Relaxed structures from a DFT study of these cases:
- P on Si's site with added H near the interface of SiO2 on the polar faces of 4H-SiC
- P on Si's site near the interface of SiO2 on the polar faces of 4H-SiC

They can include metastable forms and reference structures, such as a clean host or a free molecule. Learned potentials proposed many of the starting structures, and made any amorphous part.

A periodic cell (C91H8O63PSi119, net moment 1 μB), relaxed in HSE06:
282
Lattice="11.0972 0 0 -0.4268 11.089 0 -0.8096 0.6209 25.9901" pbc="T T T"
C 4.058 4.635 0.513
C 3.165 7.625 0.635
C 7.964 1.048 0.744
C 4.934 1.635 0.66
C 0.969 5.301 0.734
C 6.154 6.864 0.712
C 8.272 9.032 0.713
C 10.851 0.115 0.78
C 1.887 2.382 0.773
C 10.014 3.053 0.804
C 7.032 3.891 0.789
C 9.184 6.069 0.815
C 0.182 8.291 0.816
C 5.304 9.818 0.792
C 2.317 10.562 0.772
Si 3.627 2.899 1.245
Si 2.75 5.853 1.181
Si 5.735 5.13 1.302
Si 4.874 8.087 1.34
Si 7.034 10.328 1.283
Si 1.459 0.663 1.393
Si 6.597 2.177 1.363
Si 0.607 3.58 1.399
Si 8.737 4.321 1.402
Si -0.226 6.585 1.447
Si 7.853 7.322 1.358
Si 1.894 8.819 1.354
Si 9.981 9.501 1.388
Si 4.034 11.044 1.373
Si 9.633 1.366 1.511
C 2.751 5.844 3.131
C 6.596 2.152 3.245
C 3.622 2.9 3.17
C 5.728 5.112 3.201
C 7.877 7.32 3.239
C 4.878 8.073 3.222
C 1.906 8.806 3.239
C 7.035 10.314 3.199
C 4.036 11.037 3.249
C 1.469 0.669 3.27
C 9.603 1.389 3.343
C 0.62 3.61 3.273
C 8.737 4.358 3.272
C -0.22 6.572 3.298
C 10 9.522 3.267
Si 5.311 3.388 3.849
Si 2.343 4.127 3.828
Si 4.449 6.342 3.828
Si 6.593 8.573 3.839
Si 6.172 0.43 3.868
Si 3.186 1.181 3.862
Si 0.212 1.896 3.929
Si 8.299 2.634 3.898
Si 10.446 4.845 3.9
Si 7.438 5.595 3.859
Si 1.499 7.073 3.857
Si 9.582 7.805 3.894
Si 3.608 9.308 3.87
Si 0.621 10.027 3.886
Si 8.727 10.751 3.906
C 5.315 3.381 5.746
C 2.346 4.127 5.738
C 7.444 5.596 5.748
C 4.456 6.344 5.73
C 6.593 8.566 5.736
C 6.173 0.418 5.757
C 3.186 1.175 5.762
C 0.203 1.898 5.801
C 8.299 2.633 5.776
C 10.445 4.85 5.776
C 1.497 7.074 5.751
C 9.588 7.808 5.773
C 3.61 9.305 5.762
C 0.626 10.03 5.777
C 8.727 10.755 5.783
Si 1.485 0.669 6.406
Si 9.581 1.396 6.39
Si 6.588 2.138 6.381
Si 3.616 2.894 6.39
Si 0.643 3.63 6.385
Si 8.73 4.362 6.377
Si 5.732 5.111 6.36
Si 2.766 5.845 6.386
Si -0.213 6.58 6.374
Si 7.867 7.328 6.363
Si 4.888 8.068 6.371
Si 1.912 8.799 6.392
Si 10.015 9.533 6.399
Si 7.018 10.278 6.398
Si 4.039 11.028 6.39
C 5.73 5.111 8.24
C -0.207 6.585 8.249
C 7.866 7.335 8.236
C 1.484 0.673 8.294
C 9.58 1.393 8.261
C 6.585 2.127 8.262
C 3.618 2.888 8.287
C 0.649 3.631 8.261
C 8.734 4.36 8.253
C 2.765 5.845 8.282
C 4.892 8.066 8.264
C 1.913 8.8 8.28
C 10.019 9.538 8.279
C 7.018 10.282 8.286
C 4.038 11.025 8.283
Si 6.995 3.859 8.839
Si 9.167 6.118 8.829
Si 7.877 0.919 8.921
Si 4.886 1.654 8.941
Si 1.914 2.404 8.925
Si 10.043 3.109 8.852
Si 4.039 4.611 8.919
Si 1.058 5.35 8.913
Si 6.167 6.83 8.884
Si 3.196 7.569 8.921
Si 0.205 8.304 8.902
Si 8.305 9.049 8.897
Si 5.31 9.788 8.918
Si 2.337 10.526 8.916
Si -0.659 11.268 8.907
C 10.055 3.097 10.712
C 6.988 3.845 10.69
C 9.162 6.128 10.676
C 7.879 0.915 10.829
C 1.913 2.413 10.829
C 4.045 4.612 10.825
C 1.059 5.346 10.821
C 6.169 6.818 10.774
C 3.211 7.575 10.822
C 0.205 8.298 10.792
C 8.313 9.05 10.785
C 5.305 9.795 10.815
C 2.332 10.528 10.803
C -0.662 11.277 10.798
C 4.883 1.654 10.87
Si 8.735 4.362 11.094
Si 1.477 0.678 11.404
Si 9.587 1.423 11.447
Si 5.777 5.092 11.388
Si 2.777 5.853 11.449
Si -0.255 6.564 11.391
Si 7.864 7.324 11.375
Si 1.913 8.799 11.415
Si 10.023 9.545 11.389
Si 7.018 10.248 11.429
Si 6.611 2.159 11.451
Si 3.606 2.906 11.499
Si 0.608 3.625 11.454
Si 4.948 8.071 11.465
Si 4.026 11.001 11.477
C 8.742 4.345 12.819
C 1.482 0.679 13.262
C 5.828 5.081 13.274
C -0.283 6.532 13.293
C 7.895 7.274 13.279
C 1.898 8.797 13.292
C 10.024 9.556 13.264
C 7.02 10.271 13.329
C 9.584 1.449 13.421
C 6.627 2.171 13.387
C 0.569 3.629 13.407
C 2.799 5.87 13.355
C 4.955 8.065 13.42
C 4.027 10.982 13.406
C 3.588 2.925 13.461
Si 10.198 4.793 13.845
Si 7.644 5.428 13.81
Si 9.607 7.811 13.84
P 6.675 8.535 13.755
Si 8.361 2.879 13.873
Si 4.569 6.298 13.931
Si 1.431 7.076 13.888
Si 0.631 10.046 13.879
Si 8.738 10.779 13.925
Si 6.169 0.431 13.983
Si 3.165 1.151 13.96
Si 0.23 1.873 13.986
Si 5.354 3.412 13.963
Si 2.254 4.202 14.037
Si 3.568 9.223 14.053
C 8.729 4.39 15.139
H 1.266 7.147 15.335
O 6.949 8.558 15.393
O 9.507 7.929 15.467
O 0.673 10.213 15.524
O 6.052 0.421 15.596
O 2.951 1.032 15.589
O 0.423 1.653 15.647
O 5.511 3.626 15.595
O 4.801 6.16 15.557
O 8.708 10.497 15.55
O 1.992 4.491 15.652
O 3.329 8.956 15.668
Si 8.422 8.98 16.062
Si 1.527 0.544 16.212
H 8.714 4.425 16.224
Si 5.181 4.91 16.523
H 10.385 1.762 17.085
Si 2.391 5.139 17.09
O 2.427 6.754 17.084
Si 3.064 8.248 17.119
Si 6.202 0.727 17.16
O 7.432 1.753 17.335
O 3.869 4.574 17.403
O 8.596 8.897 17.635
O 6.259 5.275 17.663
O 4.869 1.441 17.753
O 4.515 8.171 17.81
O 1.219 11.496 17.813
O 10.002 1.54 17.942
O 6.041 10.381 17.878
O 2.072 9.101 18.071
O 1.497 4.592 18.322
Si 8.592 2.146 18.387
O 8.694 3.767 18.511
O 8.907 6.468 18.706
Si 5.54 9.056 18.67
Si 8.33 7.967 18.924
Si 1.465 10.328 18.936
Si 4.532 2.21 19.143
O 6.727 8.05 19.103
O 2.974 2.605 19.268
Si 5.858 5.028 19.255
O 5.466 3.474 19.406
Si 8.671 5.06 19.487
Si 1.873 3.713 19.645
O 0.05 10.03 19.641
H 4.807 5.92 19.73
O 8.165 1.451 19.783
O 4.815 9.555 20.006
O 7.2 5.21 20.143
O 0.517 3.01 20.18
O 9.034 8.608 20.21
O 2.482 10.673 20.169
O 4.937 1.166 20.296
O 9.77 4.846 20.643
Si 4.028 10.773 20.686
Si 10.075 9.686 20.796
O 2.428 4.653 20.871
Si 8.666 1.158 21.283
Si -0.523 3.595 21.289
O 9.233 10.966 21.311
O 9.538 2.453 21.733
O 1.052 6.691 21.76
O -0.258 8.996 22.046
O 7.341 0.935 22.208
Si 1.652 5.24 22.174
O 4.503 10.689 22.232
O 0.408 4.213 22.482
Si 0.192 7.631 22.757
Si 5.618 11.531 23.071
O 9.973 6.787 23.222
O 2.531 5.492 23.509
O 5.225 1.575 23.849
O 1.145 7.93 24.036
O 8.834 4.461 24.129
O 4.117 3.702 24.242
O 9.758 2.034 24.339
O 5.071 5.998 24.323
O 3.931 8.187 24.285
O 6.673 8.25 24.303
O 6.163 10.652 24.299
O 2.627 1.585 24.385
O 2.379 10.121 24.352
O 8.709 10.382 24.358
O -0.001 11.251 24.353
Si 9.593 5.877 24.494
Si 3.676 5.176 24.616
Si 4.079 2.207 24.767
Si 5.314 7.518 24.836
Si 2.436 8.566 24.775
Si 7.312 9.677 24.85
Si 1.498 11.326 24.922
Si 9.631 11.631 24.909
Si 8.799 3.123 25.072
O -0.096 5.672 25.312
O 7.449 2.144 25.359
O 8.554 6.763 25.374
H 0.994 3.012 25.669
H 6.254 4.5 25.685
H -0.648 8.866 25.712
H 4.465 10.451 25.69

A periodic cell (C91H8O63PSi119, charge -1), relaxed in HSE06:
282
Lattice="11.0972 0 0 -0.4268 11.089 0 -0.8096 0.6209 25.9901" pbc="T T T"
C 4.047 4.626 0.509
C 4.926 1.621 0.639
C 7.944 1.05 0.739
C 0.951 5.297 0.731
C 6.138 6.861 0.719
C 3.158 7.625 0.654
C 8.253 9.034 0.709
C 10.832 0.113 0.781
C 1.867 2.378 0.767
C 9.991 3.052 0.802
C 7.012 3.889 0.794
C 9.166 6.067 0.815
C 0.163 8.289 0.816
C 5.288 9.813 0.787
C 2.3 10.559 0.767
Si 3.613 2.888 1.227
Si 2.735 5.847 1.174
Si 5.716 5.127 1.304
Si 4.861 8.084 1.347
Si 7.014 10.327 1.275
Si 1.44 0.659 1.389
Si 6.575 2.172 1.36
Si 0.586 3.577 1.393
Si 8.716 4.319 1.401
Si -0.246 6.582 1.444
Si 7.835 7.323 1.356
Si 1.877 8.817 1.353
Si 9.96 9.499 1.385
Si 4.017 11.04 1.363
Si 9.613 1.365 1.505
C 2.723 5.838 3.128
C 6.565 2.148 3.244
C 3.594 2.892 3.16
C 5.699 5.108 3.203
C 7.849 7.317 3.239
C 4.851 8.07 3.226
C 1.876 8.803 3.239
C 7.006 10.311 3.195
C 4.007 11.033 3.243
C 1.44 0.665 3.267
C 9.573 1.385 3.339
C 0.59 3.604 3.27
C 8.708 4.355 3.272
C -0.249 6.568 3.296
C 9.971 9.518 3.265
Si 5.278 3.382 3.845
Si 2.313 4.12 3.822
Si 4.417 6.338 3.826
Si 6.564 8.57 3.839
Si 6.141 0.425 3.864
Si 3.156 1.175 3.858
Si 0.181 1.892 3.927
Si 8.268 2.63 3.895
Si 10.417 4.841 3.898
Si 7.408 5.592 3.858
Si 1.468 7.068 3.854
Si 9.553 7.801 3.893
Si 3.576 9.305 3.868
Si 0.588 10.024 3.885
Si 8.696 10.748 3.903
C 5.273 3.375 5.742
C 2.305 4.12 5.732
C 7.405 5.592 5.746
C 4.413 6.339 5.726
C 1.456 7.07 5.747
C 6.553 8.562 5.734
C 6.132 0.412 5.753
C 3.145 1.169 5.759
C 0.164 1.894 5.799
C 8.26 2.627 5.773
C 10.407 4.846 5.774
C 9.549 7.804 5.772
C 3.567 9.301 5.758
C 0.582 10.028 5.776
C 8.687 10.751 5.781
Si 1.442 0.665 6.41
Si 9.541 1.391 6.391
Si 6.546 2.132 6.377
Si 3.573 2.888 6.388
Si 0.602 3.626 6.388
Si 8.69 4.357 6.375
Si 5.688 5.106 6.356
Si 2.721 5.838 6.382
Si -0.253 6.576 6.376
Si 7.827 7.324 6.362
Si 4.844 8.064 6.366
Si 1.866 8.796 6.391
Si 9.972 9.528 6.403
Si 6.977 10.274 6.395
Si 3.996 11.023 6.389
C 8.688 4.353 8.248
C 5.677 5.106 8.232
C -0.257 6.581 8.249
C 7.817 7.33 8.231
C 1.431 0.667 8.298
C 9.533 1.386 8.26
C 6.535 2.122 8.254
C 3.565 2.881 8.283
C 0.598 3.626 8.265
C 2.707 5.835 8.275
C 4.836 8.061 8.253
C 1.854 8.796 8.276
C 9.966 9.533 8.284
C 6.969 10.277 8.28
C 3.986 11.019 8.28
Si 6.945 3.854 8.829
Si 9.117 6.112 8.827
Si 7.829 0.915 8.916
Si 4.834 1.649 8.938
Si 1.861 2.398 8.933
Si 9.993 3.099 8.861
Si 3.982 4.605 8.915
Si 1 5.345 8.925
Si 6.115 6.827 8.871
Si 3.132 7.561 8.906
Si 0.146 8.299 8.914
Si 8.25 9.044 8.903
Si 5.26 9.782 8.911
Si 2.284 10.52 8.919
Si 10.383 11.26 8.922
C 9.997 3.083 10.721
C 6.931 3.845 10.672
C 9.107 6.118 10.669
C 7.825 0.918 10.816
C 1.851 2.406 10.835
C 3.977 4.607 10.815
C 0.984 5.343 10.837
C 6.105 6.823 10.751
C 3.122 7.561 10.793
C 0.131 8.295 10.806
C 8.241 9.043 10.79
C 5.253 9.781 10.802
C 2.274 10.52 10.803
C -0.726 11.264 10.815
C 4.826 1.648 10.858
Si 8.678 4.352 11.094
Si 1.417 0.669 11.416
Si 6.554 2.16 11.438
Si 5.715 5.091 11.368
Si -0.331 6.567 11.43
Si 7.812 7.3 11.368
Si 4.835 8.05 11.416
Si 1.84 8.793 11.422
Si 9.947 9.534 11.43
Si 6.961 10.27 11.43
Si 9.526 1.411 11.478
Si 3.546 2.898 11.5
Si 0.545 3.617 11.476
Si 2.703 5.844 11.455
Si 3.974 10.993 11.476
C 8.681 4.343 12.815
C 5.756 5.074 13.235
C 7.79 7.289 13.237
C 1.419 0.668 13.267
C 6.57 2.172 13.35
C -0.385 6.551 13.345
C 4.857 8.043 13.3
C 1.824 8.79 13.294
C 9.943 9.545 13.312
C 6.945 10.243 13.301
C 0.501 3.621 13.429
C 2.719 5.864 13.357
C 3.974 10.973 13.393
C 9.51 1.427 13.466
C 3.528 2.916 13.454
Si 7.562 5.442 13.781
Si 8.291 2.881 13.878
Si 5.3 3.41 13.938
Si 10.123 4.795 13.863
Si 4.507 6.298 13.9
Si 1.35 7.076 13.917
Si 9.451 7.827 13.92
Si 0.56 10.035 13.898
Si 6.119 0.431 13.966
Si 3.113 1.137 13.955
Si 0.167 1.857 14.011
P 6.542 8.509 13.975
Si 3.518 9.203 14.019
Si 8.639 10.729 14.004
Si 2.196 4.196 14.053
C 8.636 4.412 15.13
H 1.223 7.152 15.369
O 4.796 6.161 15.515
O 9.203 7.92 15.523
O 0.632 10.2 15.536
O 6.053 0.547 15.569
O 2.925 1.008 15.579
O 5.503 3.641 15.552
O 3.347 8.925 15.624
O 8.585 10.455 15.62
O 0.409 1.636 15.661
O 1.979 4.493 15.668
Si 1.516 0.52 16.233
H 8.606 4.454 16.214
Si 5.202 4.922 16.497
Si 8.415 9.033 16.454
O 6.921 8.685 16.862
Si 6.25 0.923 17.128
H 10.416 1.75 17.061
Si 2.429 5.154 17.096
O 2.51 6.76 17.073
Si 3.201 8.245 17.124
O 7.487 1.964 17.276
O 3.902 4.57 17.383
O 6.305 5.257 17.617
O 4.917 1.689 17.673
O 4.662 8.187 17.739
O 1.256 11.475 17.82
O 10.033 1.533 17.919
O 9.246 9 17.856
O 6.123 10.692 17.941
O 2.151 9.087 18.029
O 1.551 4.602 18.336
Si 5.963 9.065 18.307
Si 8.657 2.213 18.362
O 8.848 3.823 18.505
O 9.117 6.492 18.729
Si 1.61 10.312 18.935
Si 8.653 8.032 19.027
Si 4.613 2.279 19.151
Si 5.935 5.103 19.231
O 7.071 8.22 19.236
O 3.038 2.618 19.334
O 5.468 3.586 19.5
Si 8.787 5.108 19.485
Si 1.931 3.728 19.661
H 4.932 6.07 19.665
O 5.091 9.527 19.744
O 8.234 1.525 19.768
O 0.256 10.071 19.775
O 7.296 5.265 20.087
O 2.72 10.651 20.062
O 5.115 1.16 20.185
O 0.575 3.026 20.195
O 9.365 8.47 20.404
Si 4.314 10.689 20.463
O 9.814 4.848 20.703
O 2.457 4.7 20.88
Si -0.845 9.709 20.889
Si 8.736 1.163 21.251
Si -0.468 3.593 21.304
O 9.293 10.961 21.274
O 9.624 2.429 21.754
O 1.065 6.719 21.8
O 4.691 10.613 22.064
O 7.428 0.958 22.209
Si 1.673 5.263 22.18
O -0.11 9.112 22.218
O 0.455 4.215 22.508
Si 0.221 7.659 22.808
Si 5.667 11.506 22.985
O 9.979 6.826 23.241
O 2.56 5.488 23.517
O 5.188 1.511 23.758
O 8.815 4.473 24.125
O 1.158 7.86 24.123
O 4.164 3.689 24.248
O 5.083 5.995 24.337
O 3.933 8.193 24.302
O 6.668 8.251 24.314
O 6.175 10.669 24.274
O 2.624 1.583 24.38
O 9.725 2.038 24.353
O 2.355 10.107 24.351
O 8.714 10.371 24.369
O -0.014 11.281 24.355
Si 9.581 5.888 24.484
Si 3.696 5.159 24.615
Si 4.099 2.176 24.723
Si 5.312 7.518 24.841
Si 2.439 8.56 24.798
Si 7.302 9.685 24.839
Si 1.488 11.326 24.912
Si 9.616 11.636 24.908
Si 8.766 3.134 25.065
O -0.12 5.648 25.316
O 7.403 2.168 25.354
O 8.543 6.766 25.376
H 0.969 3.005 25.663
H 6.231 4.498 25.691
H -0.668 8.864 25.712
H 4.453 10.442 25.684

A periodic cell (C91H9O63PSi119, charge +1, net moment 1 μB), relaxed in r2SCAN:
283
Lattice="11.0972 0 0 -0.4268 11.089 0 -0.8096 0.6209 25.9901" pbc="T T T"
C 4.061 4.635 0.498
C 4.932 1.634 0.643
C 3.171 7.624 0.618
C 7.961 1.04 0.73
C 0.973 5.3 0.721
C 6.159 6.862 0.693
C 8.277 9.026 0.696
C 10.85 0.111 0.756
C 1.886 2.382 0.753
C 10.014 3.051 0.779
C 7.034 3.889 0.771
C 9.184 6.066 0.808
C 0.183 8.288 0.796
C 5.304 9.815 0.778
C 2.317 10.56 0.75
Si 3.626 2.899 1.225
Si 2.755 5.852 1.161
Si 6.596 2.175 1.339
Si 5.739 5.129 1.284
Si 7.854 7.32 1.343
Si 4.878 8.084 1.323
Si 1.896 8.817 1.331
Si 7.034 10.32 1.262
Si 1.459 0.661 1.369
Si 0.605 3.579 1.375
Si 8.739 4.316 1.382
Si -0.224 6.584 1.427
Si 9.983 9.499 1.367
Si 4.034 11.042 1.352
Si 9.634 1.365 1.487
C 2.752 5.843 3.123
C 6.597 2.152 3.23
C 3.621 2.9 3.158
C 5.731 5.111 3.19
C 7.877 7.318 3.229
C 4.88 8.071 3.211
C 1.906 8.804 3.224
C 7.036 10.312 3.188
C 4.036 11.036 3.234
C 1.469 0.669 3.253
C 9.603 1.39 3.326
C 0.619 3.61 3.258
C 8.737 4.356 3.26
C -0.22 6.571 3.284
C 10.001 9.521 3.253
Si 3.186 1.179 3.844
Si 5.312 3.387 3.833
Si 2.34 4.125 3.814
Si 7.44 5.594 3.847
Si 4.451 6.339 3.814
Si 1.497 7.072 3.842
Si 6.595 8.57 3.826
Si 6.173 0.431 3.851
Si 0.211 1.897 3.913
Si 8.3 2.634 3.885
Si 10.446 4.844 3.887
Si 9.584 7.804 3.879
Si 3.608 9.307 3.852
Si 0.621 10.026 3.867
Si 8.729 10.753 3.89
C 5.316 3.382 5.74
C 2.341 4.125 5.736
C 7.445 5.596 5.747
C 4.457 6.341 5.726
C 1.492 7.074 5.746
C 6.595 8.566 5.733
C 6.173 0.423 5.75
C 3.187 1.174 5.75
C 0.203 1.899 5.794
C 8.3 2.635 5.773
C 10.443 4.851 5.773
C 9.588 7.809 5.767
C 3.61 9.306 5.752
C 0.626 10.031 5.765
C 8.73 10.761 5.779
Si 1.486 0.669 6.39
Si 9.583 1.403 6.389
Si 6.589 2.144 6.376
Si 3.615 2.893 6.375
Si 0.637 3.629 6.385
Si 8.729 4.364 6.376
Si 5.734 5.108 6.357
Si 2.763 5.845 6.372
Si -0.218 6.579 6.371
Si 7.871 7.326 6.357
Si 4.887 8.068 6.354
Si 1.91 8.799 6.378
Si 10.017 9.534 6.385
Si 7.018 10.283 6.38
Si 4.039 11.03 6.376
C 7.871 7.333 8.245
C 1.486 0.672 8.283
C 9.583 1.406 8.276
C 6.588 2.139 8.272
C 3.618 2.886 8.279
C 0.637 3.629 8.278
C 8.732 4.365 8.265
C 5.733 5.108 8.253
C 2.76 5.846 8.275
C -0.218 6.582 8.26
C 4.888 8.069 8.254
C 1.91 8.799 8.277
C 10.022 9.54 8.274
C 7.018 10.288 8.276
C 4.039 11.029 8.28
Si 7.877 0.924 8.909
Si 4.89 1.659 8.935
Si 1.916 2.4 8.913
Si 10.025 3.128 8.89
Si 7.01 3.866 8.867
Si 4.03 4.609 8.903
Si 1.055 5.352 8.909
Si 9.162 6.105 8.854
Si 6.163 6.836 8.866
Si 3.192 7.569 8.902
Si 0.202 8.301 8.898
Si 8.306 9.058 8.874
Si 5.311 9.791 8.897
Si 2.337 10.526 8.904
Si -0.654 11.271 8.896
C 7.002 3.861 10.743
C 9.154 6.115 10.733
C 7.884 0.926 10.83
C 1.92 2.404 10.817
C 10.023 3.129 10.786
C 4.025 4.611 10.808
C 1.054 5.349 10.823
C 6.162 6.839 10.764
C 3.2 7.573 10.821
C 0.201 8.29 10.802
C 8.309 9.069 10.768
C 5.314 9.793 10.81
C 2.338 10.525 10.798
C -0.651 11.275 10.788
C 4.895 1.658 10.88
Si 8.711 4.381 11.282
Si 7.87 7.342 11.328
Si 1.487 0.675 11.402
Si 9.601 1.412 11.442
Si 0.629 3.618 11.445
Si 5.743 5.101 11.364
Si 2.764 5.85 11.448
Si -0.25 6.556 11.421
Si 4.908 8.071 11.421
Si 1.908 8.804 11.417
Si 10.029 9.547 11.383
Si 7.023 10.284 11.395
Si 6.622 2.164 11.476
Si 3.608 2.904 11.496
Si 4.027 11.005 11.473
C 8.677 4.42 13.082
C 5.752 5.104 13.223
C 7.841 7.387 13.223
C 1.498 0.669 13.26
C -0.287 6.514 13.345
C 1.904 8.797 13.295
C 10.037 9.542 13.264
C 7.013 10.245 13.315
C 9.613 1.403 13.381
C 6.661 2.162 13.433
C 0.622 3.601 13.356
C 2.778 5.881 13.359
C 4.975 8.085 13.411
C 4.03 10.985 13.402
C 3.61 2.924 13.47
Si 7.452 5.611 13.8
Si 9.595 7.815 13.841
Si 10.305 4.72 13.929
Si 4.531 6.305 13.927
Si 1.425 7.087 13.917
P 6.658 8.569 13.882
Si 0.643 10.045 13.887
Si 8.759 10.755 13.913
Si 6.157 0.429 13.99
Si 3.174 1.152 13.966
Si 0.249 1.862 13.985
Si 8.447 2.788 13.973
Si 5.373 3.421 13.97
Si 2.27 4.194 14.037
Si 3.564 9.242 14.055
C 9.449 3.732 15.332
H 7.537 5.626 15.28
H 1.272 7.179 15.362
O 4.774 6.179 15.548
O 9.454 7.913 15.468
O 6.915 8.577 15.461
O 0.678 10.2 15.534
O 8.696 10.499 15.547
O 2.972 1.013 15.595
O 0.445 1.641 15.642
O 5.573 3.664 15.59
O 1.969 4.489 15.643
O 5.636 11.458 15.6
O 3.346 8.932 15.66
Si 8.436 8.998 16.111
Si 1.544 0.535 16.228
H 9.42 3.827 16.41
Si 5.195 4.938 16.526
H 10.385 1.746 17.116
Si 2.391 5.12 17.093
O 2.434 6.739 17.095
Si 3.078 8.232 17.127
Si 6.207 0.701 17.168
O 7.431 1.74 17.321
O 3.874 4.547 17.37
O 4.863 1.407 17.743
O 6.252 5.323 17.675
O 8.619 8.911 17.673
O 4.54 8.144 17.795
O 1.226 11.5 17.825
O 6.068 10.354 17.878
O 9.992 1.496 17.962
O 2.097 9.108 18.067
O 1.496 4.564 18.316
Si 8.58 2.119 18.399
O 8.69 3.745 18.519
O 8.913 6.455 18.693
Si 5.548 9.035 18.678
Si 1.471 10.324 18.947
Si 8.343 7.951 18.953
Si 4.544 2.193 19.136
O 6.736 8.031 19.113
O 2.986 2.592 19.264
Si 5.864 5.023 19.267
O 5.493 3.457 19.362
Si 8.68 5.049 19.488
Si 1.875 3.691 19.649
O 0.045 10.009 19.622
O 8.13 1.419 19.783
H 4.796 5.888 19.758
O 4.798 9.538 19.995
O 7.209 5.205 20.149
O 0.518 2.984 20.184
O 9.045 8.583 20.242
O 2.477 10.676 20.184
O 4.958 1.152 20.292
O 9.793 4.851 20.632
Si 4.031 10.764 20.692
Si 10.085 9.683 20.804
O 2.429 4.641 20.868
Si 8.656 1.148 21.285
Si -0.522 3.588 21.289
O 9.242 10.97 21.304
O 9.514 2.46 21.715
O 1.049 6.689 21.741
O -0.23 9.015 22.052
O 7.342 0.918 22.218
Si 1.648 5.24 22.169
O 4.505 10.668 22.235
O 0.406 4.208 22.485
Si 0.197 7.632 22.747
Si 5.615 11.518 23.078
O 9.967 6.794 23.195
O 2.529 5.506 23.5
O 5.22 1.571 23.837
O 1.147 7.917 24.033
O 8.834 4.461 24.094
O 4.11 3.701 24.219
O 9.767 2.034 24.31
O 5.08 5.99 24.305
O 3.939 8.184 24.262
O 6.682 8.242 24.273
O 2.388 10.118 24.328
O 8.706 10.378 24.326
O 6.153 10.645 24.313
O -0.002 11.235 24.326
O 2.618 1.586 24.362
Si 9.592 5.878 24.467
Si 3.678 5.177 24.6
Si 4.071 2.207 24.749
Si 5.323 7.513 24.813
Si 2.443 8.561 24.756
Si 7.317 9.667 24.832
Si 1.498 11.32 24.896
Si 9.632 11.627 24.88
Si 8.799 3.123 25.039
O 7.449 2.138 25.322
O -0.091 5.665 25.281
O 8.552 6.766 25.35
H 0.995 3.016 25.648
H 6.257 4.498 25.666
H -0.647 8.861 25.69
H 4.462 10.446 25.675
